crystal	symmetry	case	theory	remark	result
HfZrO₄	No. 7	vacancy–Si complex (V_O–Si_Hf), polar orthorhombic phase, Hf and Zr in alternate (001) planes, charge -1, spin 1/2, on the O site with 2 Hf and 1 Zr at a mean 2.11 Å, about C1 symmetry, nucleus: Zr with 7 O at 2.09 to 2.29 Å, 3.12 Å from the atom with the most spin	DFT-HSE06	the isotropic part is numerically unsure by about 3 MHz; the isotropic part lacks core polarization	⁹¹Zr Fermi contact term A_iso 14.1 MHz
SiO₂(101) (α-cristobalite, 4.9 single silanols/nm²)	-	band of the O-H stretch of OH bonded to In (one mode per cell) at the reacting site after the step In-O-H* + HfCl4 → In-O-HfCl3* + HCl (earlier: InMe3 binds at O-H and loses Me as CH4, then H2O replaces the grafted group's Me with OH, releasing CH4 (twice)), 1.6 nm² cell	rev-vdW-DF2	the product may have lower forms	d_avg of the bonds involved in the stretching mode 0.972 Å
the reaction H2* + I* → HI* + H* on Al-terminated D023-ZrAl3(110)	-	-	rev-vdW-DF2	this method missed its lab check	ETS − EIS, with the reactants adsorbed separately as the initial state 1.56 eV
a-InGaZnO (In:Ga:Zn = 5:1:6)	-	O atom (bonded to 1 In and 3 Zn; 2.95 Å from the defect) at interstitial H (charge -1; as H on metal; nearest metals Zn at 1.7 Å, Zn at 1.8 Å, Zn at 2.9 Å, Zn at 2.9 Å and In at 3.1 Å)	HSE06 on r2SCAN geometries	such values missed their lab check; a learned potential made the glass; usually not the lowest form at this charge	C_Q (e²qQ/h) of ¹⁷O 1.30 MHz
Ta₂N	No. 162	substitutional Ir impurity at the N site, the lowest of the inequivalent sites	RPBE on r2SCAN geometries	not checked against measurements	E_sol(Ir) vs. bulk Ir and N₂ 6.29 eV
Ru(C6H6)(chd) adsorbed on Al-terminated RuAl(100) precovered with 22.3 Ru per nm²	-	1.61 nm² cell, chd: 1,3-cyclohexadiene	optB88-vdW//rev-vdW-DF2	the same calculation in rev-vdW-DF2 missed its lab check on clean surfaces; the surface itself rearranges; an adsorbate's ring lies on the surface, and has nearly left its metal; it may split as it lands; the search may have missed a lower arrangement of the layer; it binds differently on the clean surface	change in E_ads with respect to the pristine surface (positive = less strongly bound) -5.89 eV
wurtzite AlN	P63mc	Ge on Al's site next to Zr on Al's site, charge -1, spin 1/2, about Cs symmetry, nucleus: N with 3 Al at 1.88 to 1.90 Å and 1 Ge at 1.98 Å, 4.09 Å from the atom with the most spin, mean of 2 alike	DFT-HSE06	-	integrated p spin density inside the atomic PAW sphere 0.012 electrons
Ag	No. 225	free-standing 0.71 nm thick (111) film, 3 atomic layers, with 6.9 H atoms/nm² adsorbed in an ordered layer on the top face	DFT-r2SCAN	the adsorbed layer is unstable against desorbing as molecules	relaxed interlayer spacing d_1,2 (layers numbered from the top) 2.406 Å; relaxed interlayer spacing d_2,3 (layers numbered from the top) 2.362 Å
zinc-blende SiGe	F-43m	Tc on Si's site, an ordered alloy, charge 0, spin 1/2, about D2d symmetry, nucleus: Si with 4 Ge at 2.40 to 2.41 Å, 3.93 Å from the atom with the most spin, mean of 8 alike	DFT-HSE06	-	N↑ − N↓ in the atom's Voronoi cell 0.000 electrons
single Sb adatom on clean Si(100)-p(2×2) with buckled dimers	-	-	rev-vdW-DF2	not checked against measurements; the adatom is metastable, as it's lower once it enters or rearranges the surface	adatom adsorption energy, E_ads = E(slab+atom) − E(slab) − E(atom) -2.965 eV
a-InZnO (In:Zn = 5:1)	-	O atom (bonded to 3 In at 2.04 to 2.20 Å), defect-free, quenched sample 5	LAK on r2SCAN geometries	such values missed their lab check; a learned potential made the glass	C_Q (e²qQ/h) of ¹⁷O 2.60 MHz
a-GaZnO (Ga:Zn = 1:2)	-	Ga atom (neighbours O at 1.83, 1.86, 1.88 and 1.89 Å; nearest metal Ga at 2.71 Å; 2.32 Å from the defect) at an O vacancy holding one H (charge 0; as H on metal; the missing O was bonded to 3 Ga; nearest metals Ga at 1.7 Å, Ga at 1.9 Å, Ga at 2.3 Å, Zn at 3.4 Å and Zn at 3.7 Å)	LAK on r2SCAN geometries	not checked against measurements; a learned potential made the glass; it may ionize in a larger cell; the isotropic part lacks core polarization; this form is never the stable one in HSE06	A_iso(⁶⁹Ga) 95.0 MHz; ⁶⁹Ga hyperfine tensor principal component with the smallest absolute value 89.0 MHz; ⁶⁹Ga hyperfine principal value (intermediate in magnitude) 91.0 MHz; principal ⁶⁹Ga hyperfine coupling constant of largest magnitude 104 MHz
InGaZnO₄	No. 10	W–F complex (W_In–F_O), with its cations ordered, on the In site with 6 O neighbours at a mean 2.19 Å and the O site with 1 Ga + 3 In neighbours at a mean 2.15 Å, net spin 1 μB at charge +3 and 2 μB at charge +2	DFT-r2SCAN	the pair isn't bound at some charges; from an extrapolated curve; such values missed their lab check	energy released on relaxing charge state +2 from the equilibrium geometry of charge state +3 to its own 0.87 eV; electron–phonon coupling strength (Huang–Rhys factor) in charge state +2, from the geometry of charge state +3 32
reaction Rh(hfac)(CO)2* → Rh(CF3C(O)CC(CF3)O)(CO)2* + H* on Rh(211) precovered with 10.1 H per nm²	-	1.78 nm² cell, hfac: hexafluoroacetylacetonate	optB88-vdW//rev-vdW-DF2	the same calculation in rev-vdW-DF2 missed its lab check on clean surfaces' barriers; the barrier may be far too high, as the path may not begin at the reactant's lowest pose	activation barrier relative to the adsorbed reactant 1.22 eV; TS energy vs. gas-phase reactant -1.56 eV
4H-SiC(0001):OH (one OH per top Si)	-	reaction O-H* + WF6 → O-WF5* + HF (first ligand exchange), 0.98 nm² cell	transition-state theory on rev-vdW-DF2//r2SCAN+rVV10	r2SCAN+rVV10 missed its lab check on barriers; a lower path may exist; on the hexagonally stacked one of this polytype's two terraces	log10 of the reaction rate per free site in s⁻¹ from the gas at 1 Torr and 100 °C -9.9; log10 of the reaction rate per free site in s⁻¹ from the gas at 1 Torr and 200 °C -7.9; log10 of the reaction rate per free site in s⁻¹ from the gas at 1 Torr and 300 °C -6.5; log10 of the reaction rate per free site in s⁻¹ from the gas at 1 Torr and 400 °C -5.5; lg(k/s⁻¹), adsorbed state → TS, at 100 °C -1.3; lg(k/s⁻¹), adsorbed state → TS, at 200 °C 1.2
α-Al2O3	R-3c	Hf on Al's site next to interstitial H, charge -1, spin 1/2, about C1 symmetry, nucleus: Al with 6 O at 1.84 to 2.00 Å, 3.45 Å from the atom with the most spin	DFT-HSE06	-	²⁷Al nuclear quadrupole coupling constant (NQCC) -5.41 MHz; nuclear quadrupole coupling asymmetry η 0.33; N↑ − N↓ in the atom's Voronoi cell 0.003 electrons; spin-up minus spin-down s occupation in the atom's PAW sphere 0.001 electrons; integrated p spin density inside the atomic PAW sphere 0.001 electrons; integrated d spin density inside the atomic PAW sphere 0.001 electrons
zinc-blende GaAs	F-43m	Be on Ga's site next to Sn on Ga's site, charge 0, Cs symmetry	DFT-r2SCAN	-	⟨d(Be–As)⟩ (defect Be, 4 neighbors, 64-site cell, 1 k-point) 2.290 Å; net spin magnetic moment 0 Bohr magnetons
bare a-HfO₂	-	Cl atom (bonded to Hf of the surface) of reacted SiMe3Cl (split into C3H9Si (on O) and Cl (on Hf)), coverage 0.84 per nm²	HSE06 ΔSCF on r2SCAN+rVV10 geometries	its lab check passed, but had no case like this; one small patch, and a learned potential made the glass; other products may be lower	binding energy Eb of the chlorine 2p3/2 level with respect to the vacuum level of the surface without adsorbates (calibrated to one measured line) 203.58 eV
a-InGaZnO (In:Ga:Zn = 1:1:2)	-	O atom (of a hydroxyl; neighbours Zn at 1.98 Å (which has 5 O), Zn at 2.05 Å (4 O), In at 2.33 Å (6 O); H at 1.002 Å; 1.0 Å from the defect) at interstitial H (charge +1; as a hydroxyl; nearest metals Zn at 2.2 Å, Zn at 2.4 Å, Zn at 2.5 Å, Ga at 2.5 Å and In at 2.7 Å), 1 eV broadening, energy scale calibrated to ZnO's measured peak	LAK with a full core hole on r2SCAN geometries	such values missed their lab check; a learned potential made the glass	onset energy of the oxygen K-edge NEXAFS spectrum at the 0.25 Mb level 533.71 eV; E_centroid (O K-edge XAS, 528–548 eV) 539.64 eV; X-ray absorption peak energy Ep (O K edge, 1st of 2 peaks) 536.4 eV; O K-edge absorption peak energy (2nd of 2 peaks) 539.5 eV
RuSi	No. 221	dissolved Ir, rich limits set by the pure elements or spontaneous vacancies, ignoring other compounds	RPBE on r2SCAN geometries	not checked against measurements	activation energy for interstitial diffusion at equilibrium under Ru-rich conditions, referenced to the most stable site 7.72 eV; activation energy for interstitial diffusion at equilibrium under Si-rich conditions, referenced to the most stable site 8.19 eV
SiH₂I₂ + CF₃ → SiHI₂ + CHF₃ (abstraction, gas phase)	-	-	ωB97X-D3(BJ)	-	r(Si–H) of the reacting bond in the first reactant 1.48 Å; Mayer bond order of the first reactant's reacting silicon–hydrogen bond 0.94; Hirshfeld atomic charge on silicon in reactant 1 0.24 e
cubic Y₂O₃	No. 206	Si–Al complex (Si_Y–Al_Y), charge 0, spin 1/2, on the Y site with 6 O at a mean 2.28 Å and the Y site with 6 O at a mean 2.28 Å, about C1 symmetry, nucleus: Si with 4 O at 1.66 to 1.69 Å, part of the defect, 3.81 Å from the atom with the most spin	DFT-HSE06	this charge is never the stable one; the isotropic part lacks core polarization	isotropic HFCC of ²⁹Si -18.4 MHz; axial spin-dipolar term b of the ²⁹Si A-tensor (A∥ = a_iso + 2b) -0.68 MHz
reactant complex (RC) of the protolysis Ir(CH₃O)F₅(g) + CH₃OH(g) → Ir(CH₃O)₂F₄(g) + HF(g)	-	quartet	r2SCAN-D4//ωB97X-D3(BJ)	not checked against measurements; strong spin-orbit coupling is left out	enthalpy relative to the separated reactants at 298 K 17.9 kJ mol⁻¹
Mn_3 cluster on the clean TiC(100) surface	-	unreacted with the surface	r2SCAN+rVV10	this method missed its lab check	total energy difference, heaped or upright configuration minus flat-lying configuration 1.01 eV
Mo(N(CH3)2)2 adsorbed on Mo/Si-terminated tetragonal MoSi2(110)	-	-	r2SCAN+rVV10//rev-vdW-DF2	the same calculation in rev-vdW-DF2 missed its lab check	formation energy taking Mo(s), CH₄(g), NH₃(g) and H₂(g) as the reference states 2.94 eV
β-Ga₂O₃	No. 12	substitutional Ta impurity at the Ga site, charge +1, spin 1/2, on the Ga site with 6 O at a mean 2.00 Å, about Cs symmetry, nucleus: Ga with 4 O at 1.82 to 1.90 Å, 3.38 Å from the atom with the most spin	DFT-HSE06	sensitive to the k-mesh	⁶⁹Ga quadrupolar coupling constant CQ 21.8 MHz; nuclear quadrupole coupling asymmetry η 0.09; N↑ − N↓ in the atom's Voronoi cell 0.001 electrons; spin-up minus spin-down s occupation in the atom's PAW sphere 0.001 electrons
MgF2(110)	-	ligand transfer F* + SiHCl(CH3)2 → H* + SiFCl(CH3)2, which hands H to a top Mg atom (originally bonded to 5 F), 1.58 nm² cell	RPBE//r2SCAN+rVV10	r2SCAN+rVV10 missed its lab check on barriers; a lower path may exist; the barrier may be largely the molecule's release from another site	Ea from the adsorbed state 1.75 eV; energy of the transition state relative to the isolated reactants 1.63 eV; reverse barrier height referenced to the adsorbed products -0.05 eV
Ir(111), with a quarter layer of O in fcc hollows (2×2)	-	C atom (bonded to 3 H and C) of intact adsorbed HNEtMe, coverage 0.98 per nm²	r2SCAN ΔSCF on r2SCAN+rVV10 geometries	not checked against measurements; the hole is probably overscreened in this small cell	core-level C 1s binding-energy shift (relative to C bonded to 3 H and C in gaseous HNEtMe, after adding the adsorbate-free surface's work function) 0.10 eV; final-state (screening) part of the C 1s shift (relative to C bonded to 3 H and C in gaseous HNEtMe, after adding the adsorbate-free surface's work function) -1.59 eV
HNMe2 adsorbed on amorphous Si3N4 with 4.3 F and 4.3 NH per nm²	-	coverage 0.86 per nm², intact	HSE06-D3//r2SCAN+rVV10	not checked against measurements; one small patch, and a learned potential made the glass; the surface is metastable, as it has a lower form	E_slab+ads − E_slab − E_ads,free -1.08 eV
Si dopant at the coincidence-site-lattice interface between Mo(110) and two stacked graphene sheets	-	one solute atom per 1.12 nm², matched at 16:22 surface cells, rotated by 6.2°, graphene strained by -0.1% and -2.6%	r2SCAN+rVV10	not checked against measurements; an idealized interface, with no sites tried inside the graphene	free-surface segregation energy from a substitutional site in bulk Mo (negative if bound) (solute on the graphene fracture surface) 4.63 eV
first transition state in the aqueous cleavage of the Ge-O bond of Ge(OH)F2-OSiH3 (a cluster model of SiGe's oxide) by HF2⁻	-	3 further explicit waters, etchant at 1 mol/L, associative path; at this point: Ge-F forms and H transfer	B3LYP-D4/C-PCM	-	internuclear distance of the scissile Ge–O bond to the leaving group 1.733 Å; imaginary frequency (absolute value) 38 1/cm; forming Ge–F bond distance 3.298 Å; angle between the incoming and leaving groups at the reaction center 65 deg
vitreous Na₂Si₂O₅	-	reaction Na-O + H2 → Na-H + H-O of one molecule with one Na-O bond, at one 2.34 Å bond picked for a low transition state and for a low product, with the attacked Na bonded to 4 O, and the leaving O to 1 Si and 3 Na at angles of 101°, 104° and 135° to the bond	PBE0-D3(BJ) on r2SCAN+rVV10 geometries	barely checked against measurements; a learned potential made the glass; other bonds change too; probably about 0.2 eV too low, to judge by coupled cluster on molecules; the search is unsure in glasses with a metal; the attacked bond doesn't fully break	TS energy (relative to the isolated molecule and bare glass) 0.83 eV; activation energy Ea from the lowest-energy pre-reaction state at the bond 1.00 eV